Computed values

When Ba$_{4}$Fe$_{3}$MoO$_{12}$ (space group P4/mmm) is calculated with r2SCAN+U, the NN Mo–O separation is 1.90 angstrom, the NN Fe–O separation is 1.91 angstrom and the NN Ba–O separation is 2.80 angstrom. When CrIrO4 (space group P2/c) is calculated with r2SCAN+U, the NN Cr–O separation is 1.93 angstrom and the NN Ir–O separation is 1.95 angstrom. When Cl$_{8}$I$_{3}$Sb (space group P$\bar{1}$) is calculated with r2SCAN+rVV10, the NN Sb–Cl separation is 2.36 angstrom, the NN I–Cl separation is 2.37 angstrom and the first-neighbor distance r(I–I) is 2.91 angstrom. When AgBa$_{2}$Si$_{3}$ (space group Fddd) is calculated with r2SCAN, the first-neighbor distance r(Si–Si) is 2.38 angstrom, the NN Ag–Si separation is 2.59 angstrom and the NN Ba–Si separation is 3.39 angstrom. When Li$_{3}$O$_{8}$Sc$_{3}$Tc (space group R$\bar{3}$m) is calculated with r2SCAN, the NN Tc–O separation is 2.02 angstrom, the NN Sc–O separation is 2.10 angstrom and the NN Li–O separation is 2.21 angstrom. We ran r2SCAN+rVV10 on AgH$_{3}$IN (space group P2$_{1}$/m) and found that its NN N–H separation is 1.02 angstrom, its NN Ag–N separation is 2.22 angstrom and its NN Ag–I separation is 2.72 angstrom. We ran r2SCAN+rVV10 on Na$_{4}$Te$_{8}$UZr$_{3}$ (space group R$\bar{3}$m) and found that its NN Zr–Te separation is 2.96 angstrom, its NN Na–Te separation is 3.07 angstrom and its NN U–Te separation is 3.08 angstrom. When AsNiY (space group P$\bar{6}$m2) is calculated with r2SCAN, the NN Ni–As separation is 2.31 angstrom and the NN Y–Ni separation is 3.04 angstrom. We ran r2SCAN on Na3CdIn2O6 (space group C2/m) and found that its NN In–O separation is 2.17 angstrom, its NN Cd–O separation is 2.24 angstrom and its NN Na–O separation is 2.36 angstrom. When AsBe$_{2}$H$_{2}$Na (space group P2$_{1}$/m) is calculated with r2SCAN, the NN Be–H separation is 1.49 angstrom, the NN Be–As separation is 2.26 angstrom and the NN Na–H separation is 2.48 angstrom. When MnRh$_{2}$Zn (space group P4/mmm) is calculated with r2SCAN, the NN Rh–Zn separation is 2.59 angstrom and the NN Mn–Rh separation is 2.61 angstrom. We ran r2SCAN on MoPd12In3 (space group P4/mmm) and found that its NN Mo–Pd separation is 2.72 angstrom, its first-neighbor distance r(Pd–Pd) is 2.72 angstrom and its NN Pd–In separation is 2.79 angstrom.